[r²SCAN] MgTe₂O₅ (space group Pbcn, No. 60): magnetization M = 0.00 μ_B/atom
[r²SCAN] GaTcGe(010) (space group Cmcm, No. 63) (remark: on (010), next to Ga and Ge): H₂ dissociation barrier starting from the gas-phase molecule at the r2SCAN level = 0.53 eV, r2SCAN TS energy for H₂ dissociation relative to the gas-phase molecule and clean surface = 0.53 eV, r2SCAN final-state (FS) energy of H₂ split into neighbouring adsorbates = -0.36 eV
[r²SCAN] Ag₂IF (space group Cmce, No. 64): ion-clamped dielectric constant (r²SCAN) = 5.92
[RPBE] PrNiRhAs2 (space group P4/nmm), (112) surface: ΔE_ads of undissociated CO₂ at the RPBE level = -0.55 eV
[r²SCAN] Li4Ca4Si2S5 (space group P-3m1): crystal density = 2.24 g/cc, formation energy ΔE_cp relative to the most competing phases = 33 meV atom⁻¹, atomization energy per atom = 4.23 eV per atom
[r²SCAN] CuPd₃RhSc₅ (space group P4/nmm, No. 129): ΔH_f = -0.78 eV per atom
[r2SCAN+U] CuAl3O6 (space group R-3): bulk modulus K = 240 GPa
[r²SCAN] Sc5Ta3B4C6 (space group P3m1): shear modulus G = 175 GPa, Young's modulus = 415 GPa
[r2SCAN+rVV10] In₆Ga₆O₂₃As₂ (space group P321, No. 150): volume = 11.6 Å^3/atom
[HSE06+D3] ReMo₁₇S₃₆ (space group P-6m2, No. 187): computed energy band gap = 0.00 eV
[HSE] Ce2Lu2O7 (space group Fd-3m): computed energy band gap = 2.86 eV
[r2SCAN+rVV10] MgTlLiNaSbSe₄ (space group R3m, No. 160): crystal density = 5.14 g/cc, formation energy ΔE_cp relative to the most competing phases = 31 meV atom⁻¹, atomization energy per atom = 3.22 eV per atom